{"formula": "amorphous SiO2 with 4.1 OH per nm²", "case": "tricarbonyl(trimethylenemethane)ruthenium adsorbed on a full inhibitor layer of CF3COOH (bound by CF3COOH + OH* → C2O2F3* + H2O; 3.4 per nm²), 1.45 nm² cell", "xc": "ωB97M-V//r2SCAN+rVV10", "remark": "not checked against measurements; one patch of a glass that a learned potential made; the slab has a lower form", "adsorption energy for molecular (undissociated) adsorption, negative if favourable [eV]": -0.62}
{"formula": "bare Ru(0001)", "case": "RuO4 adsorbed on a full inhibitor layer of 1,2,4-triazole (bound by triazole → C2H3N3*; 3.8 per nm²), 1.57 nm² cell", "xc": "r2SCAN+rVV10", "remark": "not checked against measurements", "adsorption energy for molecular (undissociated) adsorption, negative if favourable [eV]": -2.91}
{"formula": "non-crystalline Si3N4 with 4.3 surface NH2 and 4.3 surface NH per square nanometer", "case": "bis(diethylamino)silane adsorbed, surface cell area 2.33 nm²", "xc": "optB88-vdW//r2SCAN+rVV10", "remark": "not checked against measurements; one patch of a glass that a learned potential made; the slab has a lower form", "adsorption energy for molecular (undissociated) adsorption, negative if favourable [eV]": -1.12}
{"formula": "bare tungsten(110)", "case": "dichlorobis(cyclopentadienyl)hafnium adsorbed on a full inhibitor layer of bis(dimethylamino)dimethylsilane (bound by SiMe2(NMe2)2 → SiC4H12N* + C2H6N*; 1.3 per nm²), surface cell area 1.48 nm²", "xc": "rev-vdW-DF2//r2SCAN+rVV10", "remark": "not checked against measurements; the inhibitors move aside, over an unknown barrier", "adsorption energy for molecular (undissociated) adsorption, negative if favourable [eV]": -0.33}